| formula | case | method | remark | result |
|---|---|---|---|---|
| a-InGaZnO4 at a low density of 4.75 g/cm³ | O atom (bonded to 4 In; 2.82 Å from the defect) at an O vacancy holding one H (charge +1; as H on metal; the missing O was bonded to 3 In; nearest metals In at 2.2 Å, In at 2.2 Å, In at 3.0 Å, Zn at 3.2 Å and In at 3.7 Å) | LAK on r²SCAN geometries | such values missed their lab check; a learned potential made the glass | nuclear quadrupole coupling constant C_Q of ¹⁷O 1.96 MHz |
| amorphous 1:2:1 indium-gallium-zinc oxide | O atom (bonded to 1 In and 2 Ga; 3.93 Å from the defect) at an O vacancy holding one H (charge +1; as H on metal; the missing O was bonded to 1 Ga and 3 Zn; nearest metals Zn at 1.7 Å, Zn at 1.9 Å, Zn at 2.1 Å, Ga at 2.7 Å and In at 3.5 Å) | LAK on r²SCAN geometries | such values missed their lab check; a learned potential made the glass | nuclear quadrupole coupling constant C_Q of ¹⁷O 4.33 MHz |
| amorphous 3:1:2 indium-gallium-zinc oxide | O atom (bonded to 4 In at 2.13 to 2.45 Å), defect-free quenched configuration #1 | r²SCAN with semicore states | such values missed their lab check; a learned potential made the glass | nuclear quadrupole coupling constant C_Q of ¹⁷O 3.02 MHz |
| amorphous 3:1:1 indium-gallium-zinc oxide | O atom (bonded to 1 In and 3 Zn at 1.91 to 2.28 Å), defect-free quenched configuration #1 | LAK on r²SCAN geometries | such values missed their lab check; a learned potential made the glass; the sign means little, as η is near 1 | nuclear quadrupole coupling constant C_Q of ¹⁷O 2.68 MHz |
| amorphous 4:1:1 indium-gallium-zinc oxide | O atom (bonded to 2 In and 2 Ga; 2.84 Å from the defect) at an O vacancy holding one H (charge +1; as H on metal; the missing O was bonded to 2 In and 2 Ga; nearest metals Ga at 1.8 Å, Ga at 2.0 Å, In at 2.3 Å, In at 2.4 Å and Ga at 3.4 Å) | LAK on r²SCAN geometries | such values missed their lab check; a learned potential made the glass | nuclear quadrupole coupling constant C_Q of ¹⁷O -2.31 MHz |
| amorphous GaZnO_x (Ga/Zn = 1/2) | O atom (bonded to 4 Zn at 1.94 to 2.06 Å), defect-free quenched configuration #2 | LAK on r²SCAN geometries | such values missed their lab check; a learned potential made the glass | nuclear quadrupole coupling constant C_Q of ¹⁷O -2.19 MHz |
| amorphous InGaO_x (In/Ga = 3/1) | O atom (bonded to 4 In; to 3 In without the defect; 2.66 Å from the defect) at an O vacancy holding two H (charge +2; as one H on metal and a hydroxyl; the missing O was bonded to 3 In; nearest metals In at 1.8 Å, In at 2.2 Å, In at 2.3 Å, In at 3.7 Å and In at 3.7 Å) | LAK on r²SCAN geometries | such values missed their lab check; a learned potential made the glass | nuclear quadrupole coupling constant C_Q of ¹⁷O 1.14 MHz |
| amorphous 1:1:4 indium-gallium-zinc oxide | O atom (bonded to 2 Ga and 1 Zn; 2.72 Å from the defect) at interstitial H (charge -1; as a hydroxyl; nearest metals Zn at 2.4 Å, Zn at 2.5 Å, Ga at 2.5 Å, Ga at 2.8 Å and In at 3.2 Å) | r2SCAN | such values missed their lab check; a learned potential made the glass; it may ionize in a larger cell; metals trap two of the electrons, and in HSE06 such forms are almost never as stable as charge +1; includes a lasting rearrangement of the glass | nuclear quadrupole coupling constant C_Q of ¹⁷O 5.65 MHz; EFG asymmetry parameter η 0.21 |
| Ga2O3 (amorphous) | O atom (bonded to 3 Ga at 1.86 to 1.95 Å) (the 3rd highest in coupling of 3 such), defect-free quenched configuration #1 | HSE06 on r²SCAN geometries | such values missed their lab check; a learned potential made the glass | nuclear quadrupole coupling constant C_Q of ¹⁷O 5.17 MHz |
| amorphous InGaO_x (In/Ga = 1/5) | O atom (bonded to 3 Ga at 1.86 to 1.89 Å), defect-free quenched configuration #2 | LAK on r²SCAN geometries | such values missed their lab check; a learned potential made the glass | nuclear quadrupole coupling constant C_Q of ¹⁷O 4.66 MHz |
| amorphous 2:1:1 indium-gallium-zinc oxide | O atom (bonded to 2 In, 1 Ga and 1 Zn; 2.55 Å from the defect) at an O vacancy holding two H (charge +2; as one H on metal and a hydroxyl; the missing O was bonded to 2 Ga and 1 Zn; nearest metals Ga at 1.8 Å, Ga at 1.9 Å, Zn at 2.1 Å, Ga at 2.5 Å and Ga at 3.7 Å) | HSE06 on r²SCAN geometries | such values missed their lab check; a learned potential made the glass | nuclear quadrupole coupling constant C_Q of ¹⁷O 4.32 MHz |
| amorphous 2:1:2 indium-gallium-zinc oxide | O atom (bonded to 2 In and 1 Zn; 2.90 Å from the defect) at an O vacancy holding two H (charge 0; as two H on metals; the missing O was bonded to 3 In and 1 Ga; nearest metals Ga at 1.9 Å, In at 2.3 Å, In at 2.6 Å, In at 2.6 Å and Ga at 3.3 Å) | r2SCAN | such values missed their lab check; a learned potential made the glass | nuclear quadrupole coupling constant C_Q of ¹⁷O 3.97 MHz; EFG asymmetry parameter η 0.46 |
| amorphous 2:2:1 indium-gallium-zinc oxide | O atom (neighbours Ga at 1.92 Å (which has 4 O), In at 2.15 Å (6 O), In at 2.36 Å (6 O), In at 2.39 Å (6 O); 2.35 Å from the defect) at interstitial H (charge -1; as H on metal; nearest metals Ga at 1.5 Å, Ga at 2.5 Å, In at 2.6 Å, In at 3.0 Å and In at 3.1 Å) | r2SCAN | such values missed their lab check; a learned potential made the glass; usually not the lowest form at this charge; includes a lasting rearrangement of the glass | nuclear quadrupole coupling constant C_Q of ¹⁷O 3.14 MHz; EFG asymmetry parameter η 0.73 |
| amorphous GaZnO_x (Ga/Zn = 1/1) | O atom (bonded to 2 Ga and 2 Zn at 1.92 to 2.21 Å), defect-free quenched configuration #1 | r²SCAN with semicore states | such values missed their lab check; a learned potential made the glass | nuclear quadrupole coupling constant C_Q of ¹⁷O -2.71 MHz |
| amorphous InGaO_x (In/Ga = 1/1) | O atom (bonded to 2 In and 2 Ga at 1.92 to 2.28 Å), defect-free quenched configuration #1 | HSE06 on r²SCAN geometries | such values missed their lab check; a learned potential made the glass | nuclear quadrupole coupling constant C_Q of ¹⁷O -2.67 MHz |
| amorphous In-Ga-Zn oxide (In:Ga:Zn = 3:2:1) | O atom (bonded to 2 In and 1 Ga; 3.22 Å from the defect) at interstitial H (charge -1; as a hydroxyl; nearest metals In at 2.6 Å, In at 2.7 Å, In at 2.9 Å, In at 2.9 Å and Ga at 3.2 Å) | r2SCAN | such values missed their lab check; a learned potential made the glass; it may ionize in a larger cell; metals trap two of the electrons, and in HSE06 such forms are almost never as stable as charge +1 | nuclear quadrupole coupling constant C_Q of ¹⁷O 5.76 MHz; EFG asymmetry parameter η 0.51 |
| amorphous In-Ga-Zn oxide (In:Ga:Zn = 10:1:1) | O atom (bonded to 3 In and 1 Zn; 3.40 Å from the defect) at an O vacancy (charge +2; the missing O was bonded to 3 In; nearest metals In at 2.1 Å, In at 2.3 Å, In at 2.5 Å, In at 2.9 Å and In at 3.4 Å) | r2SCAN | such values missed their lab check; a learned potential made the glass | nuclear quadrupole coupling constant C_Q of ¹⁷O -2.81 MHz; EFG asymmetry parameter η 0.60 |
| amorphous 2:1:3 indium-gallium-zinc oxide | O atom (bonded to 1 In, 1 Ga and 1 Zn; 3.35 Å from the defect) at interstitial H (charge +1; as a hydroxyl; nearest metals Ga at 2.4 Å, In at 2.6 Å, In at 2.7 Å, In at 2.8 Å and In at 3.1 Å) | r2SCAN | such values missed their lab check; a learned potential made the glass | nuclear quadrupole coupling constant C_Q of ¹⁷O 5.05 MHz; EFG asymmetry parameter η 0.82 |
| amorphous GaZnO_x (Ga/Zn = 5/1) | O atom (bonded to 2 Ga and 1 Zn at 1.77 to 1.88 Å), defect-free quenched configuration #2 | HSE06 on r²SCAN geometries | such values missed their lab check; a learned potential made the glass | nuclear quadrupole coupling constant C_Q of ¹⁷O 5.33 MHz |
| amorphous 2:3:1 indium-gallium-zinc oxide | O atom (bonded to 2 Ga and 1 Zn; 3.14 Å from the defect) at interstitial H (charge +1; as a hydroxyl; nearest metals Ga at 2.4 Å, Ga at 2.7 Å, In at 2.7 Å, Zn at 2.8 Å and Ga at 2.9 Å) | HSE06 on r²SCAN geometries | such values missed their lab check; a learned potential made the glass | nuclear quadrupole coupling constant C_Q of ¹⁷O 5.85 MHz |
| amorphous 1:3:2 indium-gallium-zinc oxide | O atom (bonded to 3 Ga and 1 Zn; 3.11 Å from the defect) at an O vacancy holding one H (charge -1; as H on metal; the missing O was bonded to 2 Ga and 1 Zn; nearest metals Zn at 1.9 Å, Ga at 2.0 Å, Ga at 2.7 Å, Ga at 3.2 Å and In at 3.4 Å) | HSE06 on r²SCAN geometries | such values missed their lab check; a learned potential made the glass; metals trap two of the electrons, and in HSE06 such forms are almost never as stable as charge +1 | nuclear quadrupole coupling constant C_Q of ¹⁷O -0.67 MHz |
| In2O3 (amorphous) | O atom (bonded to 4 In at 2.08 to 2.21 Å), defect-free quenched configuration #2 | LAK on r²SCAN geometries | such values missed their lab check; a learned potential made the glass | nuclear quadrupole coupling constant C_Q of ¹⁷O 2.73 MHz |